DFT results

Q: What does r2SCAN+rVV10 give for a (110)-oriented CoNi4 surface (I4/m) (3.9 Å slab) (remark: doubtful: it includes the strain energy of another functional's geometry)?
A: The E_surf is 2.96 J m-2.

Task: estimate the LDA result for the (11-20) surface of TiIrPt (P63/mmc) (8.7 Å film) (remark: doubtful: it includes the strain energy of another functional's geometry).
Answer: E_surf 2.34 J m-2

Task: estimate the PBEsol result for a (110)-oriented Pb4CdS5 surface (I4) (19.4 Å slab).
Answer: E_surf 0.33 J m-2

Task: estimate the HSE06 result for the (100) surface of Ba4CaF10 (I4/m) (9.5 Å film).
Answer: E_surf 0.88 J m-2

Q: What does r2SCAN give for a (11-20)-oriented Na2TiTeO6 surface (R-3) (5.4 Å slab)?
A: The E_surf is 0.93 J m-2.

Q: What does HSE06 give for a (110)-oriented LaNb2O6 surface (C2/m) (11.0 Å slab) (remark: doubtful: it includes the strain energy of another functional's geometry)?
A: The E_surf is 0.64 J m-2.

Task: estimate the HSE06 result for a (101)-oriented MnRh5In4 surface (P4/mmm) (12.4 Å slab) (remark: doubtful: it includes the strain energy of another functional's geometry).
Answer: E_surf 2.03 J m-2

Task: estimate the LDA result for a (11-20)-oriented Y2SnC surface (P63/mmc) (9.0 Å slab) (remark: doubtful: it includes the strain energy of another functional's geometry).
Answer: E_surf 1.39 J m-2

Task: estimate the r2SCAN+SOC result for a (100)-oriented La5SiTe4 surface (I4/m) (10.0 Å slab) (remark: doubtful: it includes the strain energy of another functional's geometry).
Answer: E_surf 0.80 J m-2

Task: estimate the r2SCAN+rVV10 result for a (100)-oriented Pb3Sn2SeTe4 surface (I4/mmm) (8.9 Å slab) (remark: doubtful: it includes the strain energy of another functional's geometry).
Answer: E_surf 0.37 J m-2

Task: estimate the PBEsol result for a (11-20)-oriented KGdTe2 surface (R-3m) (8.9 Å slab).
Answer: E_surf 0.50 J m-2

Q: What does MS0 give for a (010)-oriented CsAsH surface (C2/m) (14.1 Å slab) (remark: doubtful: it includes the strain energy of another functional's geometry)?
A: The E_surf is 0.37 J m-2.

Task: estimate the MACE-MPA-0 (machine-learned potential) result for the (100) surface of BaCuSn3 (I4mm) (9.8 Å film).
Answer: E_surf 0.43 J m-2

Q: What does PET-OMat-S (machine-learned potential) give for a (11-20)-oriented Co3NiCu2 surface (P-6m2) (3.7 Å slab)?
A: The E_surf is 2.23 J m-2.

Task: estimate the HISS result for a (001)-oriented SrRhAs surface (P213) (13.0 Å slab) (remark: doubtful: it includes the strain energy of another functional's geometry).
Answer: E_surf 1.07 J m-2

Task: estimate the HSE06 result for a (001)-oriented Ba2Cu4Zn5 surface (C2/m) (6.2 Å slab) (remark: doubtful: it includes the strain energy of another functional's geometry).
Answer: E_surf 0.64 J m-2